Computed values

* N out-diffusion at the Mo(110) surface, weakest-bound of 3 N adatoms per supercell (5.3 atoms/nm²), from its preferred site 2.15 to 4.3 Å below the surface to its preferred subsurface site in the top 2.15 Å, others still adsorbed: rev-vdW-DF2 (remark: not checked against measurements) overall classical barrier height (ZPE excluded) 1.29 eV, zero-point energy correction to the barrier -0.02 eV, pre-exponential factor at 300 °C 7e+12 s⁻¹
* inward diffusion of O at the Si-terminated C54-TiSi2(111) surface, axes a < b < c, the most weakly bound atom of an adsorbed layer of 10.3 O atoms/nm² (7 per cell), with the others left on the surface, from its most stable site on the surface to that up to 2.15 Å deep: rev-vdW-DF2 (remark: not checked against measurements; the clean surface is partly reconstructed; metastable, as a structure with one of the layer's atoms under the surface lies lower) overall classical barrier height (ZPE excluded) 2.72 eV, zero-point energy correction to the barrier -0.01 eV, pre-exponential factor at 300 °C 4.5e+12 s⁻¹
* F out-diffusion at the Al(111) surface, 2.0 F atoms/nm², from the most stable subsurface site within 2.15 Å of the surface to the most stable surface site: RPBE on rescaled rev-vdW-DF2 geometries (remark: not checked against measurements) overall classical barrier height (ZPE excluded) 0.29 eV
* C penetration into Pd(100), 1.6 × 10¹⁴ C atoms/cm², from the preferred adsorption site to the preferred site up to 2.15 Å below the surface: BEEF-vdW on rescaled rev-vdW-DF2 geometries overall classical barrier height (ZPE excluded) 1.17 eV